We ran PBEsol on HSE06 geometries on zirconium-site silver (AgZr) in baddeleyite (ZrO2) (charge -2, spin 1/2, about C1 symmetry, nucleus: O with 2 Zr at 1.99 to 2.08 Å and 1 Ag at 2.07 Å, 2.07 Å from the atom with the most spin) and found that its a_iso(¹⁷O) is -48.5 MHz, its anisotropic ¹⁷O hyperfine coupling constant b (A∥ = a + 2b) is -21.2 MHz, its eQV_zz/h at the ¹⁷O nucleus is -3.08 MHz and its N↑ − N↓ in the atom's Voronoi cell is 0.136 electrons.

When oxygen-site sulfur complexed with hafnium-site yttrium (SO–YHf) in monoclinic HfO2 (P2_1/c) (charge 0, spin 1/2, on the O site with 3 Hf at a mean 2.08 Å, about C1 symmetry, nucleus: O with 3 Hf at 2.06 to 2.24 Å and 1 S at 2.35 Å, 2.35 Å from the atom with the most spin) is calculated with r²SCAN on HSE06 geometries (remark: this charge is never the stable one; in a test radical the isotropic part was over 25% off the all-electron value), the a_iso(¹⁷O) is -65.0 MHz and the anisotropic ¹⁷O hyperfine coupling constant b (A∥ = a + 2b) is -45.6 MHz.